Computed values

With DFT (r2SCAN), we obtain for a Mn-for-W substitution (Mn_W) in Ta3W2Ru (P4/mmm, #123) (1 of 8 replaced) a lattice parameter a of 3.186 Å, a c lattice constant of 9.618 Å, an average bond length at the dopant site (8 nearest neighbors) of 2.737 Å and a ΔV_atom/V_atom of -1.223 %.

Calculations on Co substituting for Ti in Ruddlesden–Popper Sr3Ti2O7 (I4/mmm) (1 in 4) with DFT (r2SCAN) yield a lattice parameter a of 3.874 Å, a c lattice constant of 20.24 Å, an average bond length at the dopant site (6 nearest neighbors) of 1.900 Å and a ΔV_atom/V_atom of -2.452 %.

Calculations on a Sb-for-Ga substitution (Sb_Ga) (site 1 of 2) in α′-Ga2S3 (Cc, #9) (1 of 24 replaced) with DFT (r2SCAN) yield a lattice parameter a of 11.31 Å, a unit-cell parameter b of 6.530 Å, a c lattice constant of 7.095 Å, an average bond length at the dopant site (4 nearest neighbors) of 2.669 Å and a ΔV_atom/V_atom of 1.788 %.

Calculations on K3WS4 (I-43m) with DFT (r2SCAN) yield a lattice parameter a of 7.695 Å.